First-principles data

Q: What does HISS give for an interface-adjacent O vacancy for o-Hf$_{0.5}$Zr$_{0.5}$O$_{2}$(100) on a-SiO$_{2}$ (1.9 Å into the amorphous SiO2 from interface 1) (remark: one site in one model; shallow levels aren't counted; the defect moves or rebonds away from this site; a nearby site is lower; a lower state of another sort isn't counted)?
A: The favored charge state at E$_{F}$ = E$_{V}$ of orthorhombic Hf$_{0.5}$Zr$_{0.5}$O$_{2}$ is 2 e and the preferred charge state with E$_{F}$ at the bottom of the conduction band of orthorhombic Hf$_{0.5}$Zr$_{0.5}$O$_{2}$ is 0.00 e.